Simulation summary

At the HISS level, the (010) surface of Ti3C2O [#12] (9.1 Å film) shows a WF of 3.01 eV.

According to optB88-vdW, a sheet of Nb3SBr7 [P3m1] (3 layers) (remark: doubtful) has a WF of 6.10 eV.